DFT results

Formula, Space group, Case, Functional, Result, measured
ThAg2P2, "P-3m1, trigonal", -, DFT-HSE06, calculated band-gap energy 1.40 eV, -
LaNbSn2, "I41/amd, tetragonal", -, DFT-r2SCAN, formation enthalpy -0.54 eV/atom, -
FeCoAg2, P4/nmm, -, DFT-r2SCAN, formation enthalpy -0.07 eV/atom, -
AgSnTe2, "R-3m, rhombohedral", -, r²SCAN+rVV10, D_calc 7.35 g cm⁻³; formation energy with respect to competing phases -26 meV per atom; cohesive energy 3.12 eV/atom; electronic density of states at the Fermi level N(E_F) 0.22 per eV per atom, -
ScAgPb, "P63/mmc, hexagonal", -, DFT-r2SCAN, cell volume per atom 22.0 Å³/atom, -
Fe2NiSn3, "Cmmm, orthorhombic", -, DFT-r2SCAN, net magnetization 0.00 μB per atom, -
Y2WO6, P212121, -, "a learned potential, on a structure that the potential relaxed and DFT didn't", "equilibrium volume V_0 from ML force field relaxation only (no DFT relaxation) 12.82 Å³/atom; MLIP formation energy (MLIP-relaxed structure, no DFT relaxation) -3.333 eV/atom; MLIP energy above competing phases (MLIP-relaxed structure, no DFT relaxation) 21 meV per atom", Y2WO6 (P2/c): formation enthalpy -2929 kJ/mol
Y2In3N5, "Cmc21, orthorhombic", -, DFT-r2SCAN, formation enthalpy -0.76 eV/atom, -
Na3FeSc2Ir2O9, "R3m, rhombohedral", -, DFT-HSE06, calculated minimum vertical gap between the valence and conduction bands 1.65 eV, -
Ga2SnO3, "P2/m, monoclinic", -, r²SCAN+rVV10, formation enthalpy -1.74 eV/atom, -
Na3HgBiO, "Cmcm, orthorhombic", -, DFT-r2SCAN, modulus of rigidity 11 GPa; Young's modulus 30 GPa, -
HfNbSi2, "Pbam, orthorhombic", -, DFT-r2SCAN, formation enthalpy -0.59 eV/atom, -
CaLa3Mg5, "P4/nmm, tetragonal", -, DFT-r2SCAN, cell volume per atom 30.4 Å³/atom, -
NbAsO3, "C2/c, monoclinic", -, r²SCAN+rVV10, cell volume per atom 13.6 Å³/atom, -
MoMnC, "P21/c, monoclinic", (10-1) slab, DFT-r2SCAN, WF 3.95 eV, -
Y2CuHfO6, Pbcn, -, DFT-r2SCAN, cell volume per atom 12.2 Å³/atom, -
InAl2TiO6, "R-3, rhombohedral", -, r²SCAN+U, D_calc 4.36 g cm⁻³; formation energy with respect to competing phases 74 meV per atom, -
Y3(C6N9)(CN2)3, "C2/m, monoclinic", -, r²SCAN+rVV10, cell volume per atom 15.1 Å³/atom, -
Ni6Si2B, "P-62m, hexagonal", -, DFT-r2SCAN, modulus of rigidity 87 GPa; Young's modulus 231 GPa, -
HfZr3Os3Si2, "P-62m, hexagonal", -, DFT-r2SCAN, formation enthalpy -0.71 eV/atom, -
MnF6, P-1, -, r²SCAN+U+rVV10, bulk modulus B_0 21 GPa, -
Al2VO4, "I-42d, tetragonal", -, r²SCAN+U, net magnetization 0.00 μB per atom, -
YAl3Se6, "P21/m, monoclinic", -, r²SCAN+rVV10, net magnetization 0.00 μB per atom, -
SrCrC2, "P63/mmc, hexagonal", -, DFT-PBEsol, modulus of rigidity 96 GPa; Young's modulus 231 GPa, -
Cs2Se, P42/mnm, -, DFT-HSE06, calculated band-gap energy 1.81 eV, -
NiCu6Sn, "P21/m, monoclinic", -, DFT-r2SCAN, cell volume per atom 12.7 Å³/atom, -
BeBH4, "C2/m, monoclinic", -, DFT-HSE06, calculated minimum vertical gap between the valence and conduction bands 5.51 eV, -
VO2, P4/nmm, "double counting: following, bands: r2scan, kelvin: 600", "r²SCAN+DMFT at 600 K, paramagnetic", maximum persistent local magnetic moment along one axis in the paramagnetic state (DMFT) 1.00 Bohr magnetons; largest unscreened (instantaneous) local moment along one axis within DMFT 1.59 Bohr magnetons, -
Bi2Fe2O5, "I4/mmm, tetragonal", -, r²SCAN+U+rVV10, D_calc 7.88 g cm⁻³; formation energy with respect to competing phases 232 meV per atom, -
SrLaCuMnO6, R3, -, r²SCAN+U, net magnetization 0.00 μB per atom, -
Cd3SeS2, P-3m1, (01-12) surface, r²SCAN+rVV10, ionisation energy 5.56 eV, -
Ti2RuO5, Pmn21, -, r²SCAN+U, D_calc 5.36 g cm⁻³; formation energy with respect to competing phases 64 meV per atom; electronic density of states at the Fermi level N(E_F) 0.19 per eV per atom, -